Simulation summary

Task: estimate the DFT (r2SCAN) result for Cu-site Zn in Zr2CuS4 (space group I4_1/amd, No. 141) (1/4 substitution).
Answer: density of states N(E) averaged over approximately E_F ± 0.4 eV 0.386 states/eV per atom

Q: What does r2SCAN+rVV10 give for Pb3SeTe2 (space group P4/nmm, No. 129)?
A: The theoretical band-gap energy is 0.74 eV.

Task: estimate the r2SCAN+SOC result for a neutral Ca vacancy in CaLaPd5As2 (space group P4/mmm, No. 123) (36-atom supercell, elemental reference states) (remark: doubtful: it includes the strain energy of another functional's geometry).
Answer: formation enthalpy 3.49 eV

Q: What does HSE12s give for the (100) surface of W3Mo (space group I4/mmm) (4.5 Å film)?
A: The theoretical band-gap energy is 0.00 eV.

Task: estimate the DFT (r2SCAN) result for Li2CrCl4 (space group C2/c) (remark: not the ground state).
Answer: maximum local spin moment 3.596 μB

Q: What does DFT-PBEsol give for HfPtPd2 (space group Cmcm, No. 63)?
A: The density of states N(E) averaged over approximately E_F ± 0.4 eV is 0.263 states/eV per atom.

Task: estimate the SevenNet-l3i5 (machine-learned potential) result for Co2ZnSi (space group P4/mmm, No. 123).
Answer: lowest Γ-point phonon frequency excluding acoustic modes (imaginary reported as negative) 135.6 cm-1

Task: estimate the DFT (r2SCAN) result for Cd3Hg2SeTe4(11-20) (space group R3m, No. 160) (t_film = 4.5 Å).
Answer: specific surface energy 0.19 J/m²